Computed values

A Ga atom (bonded to 4 O; 2.44 Å from the defect) at interstitial H (charge -1; as a hydroxyl; nearest metals Ga at 2.4 Å, Zn at 2.5 Å, Ga at 2.5 Å, Zn at 2.7 Å and Zn at 2.8 Å) in amorphous InGaZnO4 (cooled at 3 K/ps) was studied in HSE06 on r2SCAN geometries (remark: such values missed their lab check; a learned potential made the glass; it may ionize in a larger cell; metals trap two of the electrons, and in HSE06 such forms are almost never as stable as charge +1; includes a lasting rearrangement of the glass), where its ⁷¹Ga C_Q equals -22.8 MHz.
Within LAK on r2SCAN geometries, a Ga atom (bonded to 4 O; to 5 O without the defect; 3.84 Å from the defect) at an O vacancy (charge +2; the missing O was bonded to 3 Ga; nearest metals Ga at 2.2 Å, Ga at 2.3 Å, Ga at 2.7 Å, Ga at 3.3 Å and Ga at 3.8 Å) in amorphous Ga2O3 (remark: such values missed their lab check; a learned potential made the glass; the sign means little, as η is near 1) is found to have a ⁷¹Ga C_Q of 14.8 MHz.
Within LAK on r2SCAN geometries, a Ga atom (bonded to 4 O; 2.39 Å from the defect) at interstitial H (charge -1; as a hydroxyl; nearest metals Ga at 2.4 Å, Zn at 2.5 Å, Zn at 2.5 Å, Zn at 2.6 Å and Zn at 3.0 Å) in amorphous ternary oxide containing gallium and zinc in a mole ratio of 1 to 5 (remark: such values missed their lab check; a learned potential made the glass; it may ionize in a larger cell; metals trap two of the electrons, and in HSE06 such forms are almost never as stable as charge +1; includes a lasting rearrangement of the glass) is found to have a ⁷¹Ga C_Q of -19.4 MHz.
A Ga atom (bonded to 4 O; 2.20 Å from the defect) at an O vacancy holding one H (charge +1; as H on metal; the missing O was bonded to 3 In and 1 Ga; nearest metals In at 1.9 Å, In at 2.5 Å, In at 2.6 Å, Ga at 2.7 Å and Zn at 3.0 Å) in amorphous oxide with a metal composition of In:Ga:Zn = 1:2:1 was studied in HSE06 on r2SCAN geometries (remark: such values missed their lab check; a learned potential made the glass; includes a lasting rearrangement of the glass), where its ⁷¹Ga C_Q equals -22.0 MHz.